Simulation summary

Compound & Symmetry & Case & Method & Remark & Result \\
\hline
C36 NbCo2 & P63/mmc & at 10 GPa & LDA & - & N(E) within ~0.4 eV of E$_F$ 1.439 states/eV per atom \\
HfZrMo$_4$N$_6$ & #156 & - & PBE & - & N(E) within ~0.4 eV of E$_F$ 0.392 states/eV per atom \\
TiVCo$_2$Si$_2$ & #31 & +1.5% equibiaxial strain in (001) & LDA & - & N(E) within ~0.4 eV of E$_F$ 0.841 states/eV per atom \\
HfTaMoC$_3$ & #164 & 10 GPa & LDA & - & N(E) within ~0.4 eV of E$_F$ 0.344 states/eV per atom \\
fcc Ge & - & 1.5 GPa & GFN1-xTB (tight binding) & - & N(E) within ~0.4 eV of E$_F$ 0.441 states/eV per atom; enthalpy relative to the diamond phase 809.2 meV per atom \\
La3FeAl2O9 & P4/mmm & - & PBEsol & - & N(E) within ~0.4 eV of E$_F$ 0.185 states/eV per atom; spin polarisation near the Fermi level -59.83 % \\
FeIr & #166 & - & PBEsol & doubtful: the average over energy may be far from the value at the Fermi level itself, and can even change the other way & N(E) within ~0.4 eV of E$_F$ 0.912 states/eV per atom \\
HfZr$_5$C$_3$N$_3$ & #8 & - & SCAN & - & N(E) within ~0.4 eV of E$_F$ 0.227 states/eV per atom \\
Au$_7$Ag$_3$Sn$_2$Bi$_3$ & #156 & 1.5 GPa & optB88-vdW & - & N(E) within ~0.4 eV of E$_F$ 0.348 states/eV per atom \\
TiPt$_3$Al$_8$ & #21 & - & WC & - & N(E) within ~0.4 eV of E$_F$ 0.480 states/eV per atom \\
Ru$_2$ZrN$_3$ & #164 & - & WC & - & N(E) within ~0.4 eV of E$_F$ 0.642 states/eV per atom \\
CrTiNbN$_3$ & #164 & - & WC & - & N(E) within ~0.4 eV of E$_F$ 0.438 states/eV per atom; spin polarisation near the Fermi level -0.41 %; largest local spin magnetic moment μ$_{spin}$ 2.238 μB \\